First-principles data

[DFT-r2SCAN] amorphous In-Zn oxide (In:Zn = 1:1), Zn atom (bonded to 4 O; 2.23 Å from the defect) at an O vacancy (charge +2; the missing O was bonded to 1 In and 3 Zn; nearest metals Zn at 1.9 Å, In at 2.1 Å, Zn at 2.2 Å, Zn at 3.1 Å and Zn at 3.2 Å) (remark: not checked against measurements; a learned potential made the glass; without the cell's charged background, about 0.2 eV higher per unit of positive charge; with the core hole its sign may differ): initial-state Zn 1s binding energy relative to the average for zinc in the defect-free film = 0.59 eV, Zn 1s BE shift (initial state only, same atom, defective minus pristine) = 0.70 eV
[r2SCAN+rVV10] Ru(0001) bearing 6.0 terrace Cl per nm², etch step *RuOCl + *Cl → RuOCl2(g) (the Ru is an adatom, and takes Cl from the terrace), in-plane supercell area: 1.01 nm2 (remark: not checked against measurements; a higher saddle may lie on the way; the saddle may be that of another motion): activation energy E_a = 0.32 eV, reverse activation barrier relative to the adsorbed products = 0.31 eV
[RPBE-D3//r2SCAN+rVV10] Hf(NEtMe)4 adsorbed on amorphous InGaZnO4 with 6.9 OH per nm², associative (non-dissociative) adsorption at 0.43 nm⁻² (remark: not checked against measurements; one small patch, and a learned potential made the glass; the surface is metastable, as it has a lower form; at best metastable, as a reacted form is lower in r2SCAN+rVV10): E_ads (negative for stable adsorption) = -2.24 eV
[HSE06 on r2SCAN+rVV10 geometries] wurtzite Al0.75Sc0.25N containing 16.7 at.% lanthanum relative to total cations, biaxially strained (0%) (0001) film, single Al28Sc12La8N48 SQS, coherent polarization reversal through the layered hexagonal phase (remark: not checked against measurements): ferroelectric switching barrier = 306.7 meV per formula unit